Task: estimate the GGA-PBEsol result for Al3P2As (I-4m2, No. 119) (ε_biax = +1% in the (110) plane, all other strains zero).
Answer: average nearest-neighbor distance ⟨dNN⟩ 2.405 Å, shortest Al–neighbor distance in the first coordination shell 2.395 Å and longest Al bond length in the first coordination shell 2.454 Å

Q: What does r²SCAN give for Zn2Sc2Zr (I4/mmm, No. 139) (constrained to the Mg2Sc2Zr lattice)?
A: The average nearest-neighbor distance ⟨dNN⟩ is 3.065 Å and the average distance from the Zn site to its 12 nearest neighbors is 3.097 Å.

Task: estimate the r²SCAN result for LaScNi2Sn2 (P-3m1, No. 164) (+1.5% shear, axes [11-20] and [0001]).
Answer: average nearest-neighbor distance ⟨dNN⟩ 2.746 Å, shortest Sn–neighbor distance in the first coordination shell 2.584 Å and longest Sn bond length in the first coordination shell 3.359 Å

Task: estimate the r²SCAN result for tetragonal germanium disulfide (I-42d, No. 122) (constrained to the SiS2 lattice).
Answer: average nearest-neighbor distance ⟨dNN⟩ 2.212 Å and average distance from the Ge site to its 4 nearest neighbors 2.212 Å

Q: What does r²SCAN give for Al2STe2 (Imm2, No. 44) (remark: doubtful: two programs disagree under PBEsol)?
A: The average nearest-neighbor distance ⟨dNN⟩ is 2.378 Å, the lattice parameter b is 12.06 Å and the mean radius of the first coordination shell around the aluminum site is 2.197 Å.

Task: estimate the r²SCAN result for TaV5C3 (R3) (on the lattice of TaNb5C3).
Answer: average nearest-neighbor distance ⟨dNN⟩ 2.119 Å and average distance from the V site to its 3 nearest neighbors 2.114 Å

Q: What does r²SCAN give for SrNbNO2 (P4mm, No. 99) (+4.5% shear, axes [100] and [001])?
A: The average nearest-neighbor distance ⟨dNN⟩ is 2.043 Å, the shortest N–neighbor distance in the first coordination shell is 1.799 Å and the longest N bond length in the first coordination shell is 1.799 Å.

Task: estimate the GGA-PBEsol result for VAu3Cu2 (P4/mmm) (on the lattice of VPd3Cu2).
Answer: average nearest-neighbor distance ⟨dNN⟩ 2.611 Å and average distance from the Au site to its 12 nearest neighbors 2.658 Å

Task: estimate the r²SCAN result for ordered Cd0.25Zn0.75S0.5Se0.5 (Amm2, No. 38) (constrained to the MgZn3S2Se2 lattice).
Answer: average nearest-neighbor distance ⟨dNN⟩ 2.384 Å and average distance from the Cd site to its 4 nearest neighbors 2.530 Å

Task: estimate the r²SCAN result for ordered TaZrGe0.5Si0.5 (P4mm, No. 99) (constrained to the Ta2V2GeSi lattice).
Answer: average nearest-neighbor distance ⟨dNN⟩ 2.479 Å and average distance from the Zr site to its 8 nearest neighbors 2.591 Å

Task: estimate the r2SCAN+D3(BJ) result for gamma-InSe (R3m) (+3% uniaxial strain along [1-100], other dimensions held).
Answer: average nearest-neighbor distance ⟨dNN⟩ 2.656 Å, shortest In–neighbor distance in the first coordination shell 2.656 Å and longest In bond length in the first coordination shell 2.795 Å

Q: What does r²SCAN give for 9R-barium ruthenate (+3.6% shear, axes [1-100] and [11-20])?
A: The average nearest-neighbor distance ⟨dNN⟩ is 2.155 Å, the shortest Ba–neighbor distance in the first coordination shell is 2.831 Å and the longest Ba bond length in the first coordination shell is 2.993 Å.

Q: What does r²SCAN give for ordered BeSe0.5Te0.5 (I-42d, No. 122) (ε_biax = +2.25% in the (100) plane, all other strains zero)?
A: The average nearest-neighbor distance ⟨dNN⟩ is 2.337 Å, the shortest Te–neighbor distance in the first coordination shell is 2.465 Å and the longest Te bond length in the first coordination shell is 2.469 Å.

Task: estimate the r2SCAN+D3(BJ) result for BSF (P3m1, No. 156) (constrained to the BSeF lattice).
Answer: average nearest-neighbor distance ⟨dNN⟩ 1.578 Å and average distance from the S site to its 3 nearest neighbors 2.049 Å

Task: estimate the r²SCAN result for CrMoPd8 (P4/m, No. 83) (constrained to the CrMoNi8 lattice).
Answer: average nearest-neighbor distance ⟨dNN⟩ 2.463 Å and average distance from the Pd site to its 12 nearest neighbors 2.492 Å

Q: What does r²SCAN give for rutile ruthenium(IV) oxide (+1.5% strain along the [100] axis, no transverse cell relaxation)?
A: The average nearest-neighbor distance ⟨dNN⟩ is 1.947 Å, the shortest Ru–neighbor distance in the first coordination shell is 1.947 Å and the longest Ru bond length in the first coordination shell is 1.991 Å.

Task: estimate the r²SCAN result for RuSbAs (Pmn21) (on the lattice of NiSbAs).
Answer: average nearest-neighbor distance ⟨dNN⟩ 2.403 Å and average distance from the Ru site to its 6 nearest neighbors 2.484 Å

Task: estimate the r²SCAN result for L12 HfIr3 (+0.75% shear, axes [001] and [110]).
Answer: average nearest-neighbor distance ⟨dNN⟩ 2.780 Å, shortest Hf–neighbor distance in the first coordination shell 2.780 Å and longest Hf bond length in the first coordination shell 2.795 Å

Task: estimate the r²SCAN result for ordered GaP0.75Sb0.25 (I-42m, No. 121) (constrained to the In4P3Sb lattice).
Answer: average nearest-neighbor distance ⟨dNN⟩ 2.592 Å and average distance from the Ga site to its 4 nearest neighbors 2.629 Å